Computed values

SiH3SiH2 on CoSi(100), Co/Si-terminated, precovered with EtCp at 1.9 nm⁻², periodic surface cell of 1.56 square nanometres; rev-vdW-DF2 (remark: this method missed its lab check on clean surfaces); ΔE_form (ref. SiH4(g) and H2(g)): -2.45 eV
CHCHCCH adsorbed on Rh(100); optB88-vdW//rev-vdW-DF2 (remark: the same calculation in rev-vdW-DF2 missed its lab check); ΔE_form (ref. CH4(g) and H2(g)): 3.29 eV